Calculated properties

r2SCAN predicts that LiCa2CoH6 (Fm-3m) has a volume of 9.1 Å³/atom.
r²SCAN+rVV10 predicts that the potassium thallium copper chloride K2TlCuCl5 (P4/mmm) has a sizes of spin moments (with spin-orbit coupling, Cu) of 0.30 μB and a net spin moment (with spin-orbit coupling) of 0.53 μB per formula unit.